Computed values

Formula  Symmetry  Functional  Result  expt.
Ga6ZnSiN8  Pm  PBEsol  mean Ga-site bond distance (CN = 4) 1.941 Å  -
Ru  Fm-3m  EAM (force field)  arithmetic mean of the Voigt and Reuss shear moduli 208.9 GPa; Hill Young's modulus EH 516.4 GPa; ΔE vs. HCP 152.2 meV per atom; νH 0.236; polycrystalline longitudinal sound velocity 7.181 km/s; polycrystalline shear wave velocity 4.221 km/s  Ru (P63/mmc): longitudinal speed of sound 6.534 km/s (298 K); Ru (hcp, P63/mmc): Young's modulus 432 GPa, Poisson's ratio 0.25, transverse speed of sound 3740 m/s, or 3.74 km/s; Ru (hexagonal, P63/mmc): shear modulus 170 GPa (293 K)
Ti3SrBa2O9  Pm  PBE  shortest center-to-vertex distance in the Sr coordination polyhedron 2.651 Å; first-shell Sr bond distance (max.) 3.024 Å  -
NiAl2  Fm-3m  PBEsol  density 4.175 g cm⁻³; avg. NN distance rNN 2.441 Å; lattice parameter a 5.638 Å; mean Ni-site bond distance (CN = 8) 2.441 Å  -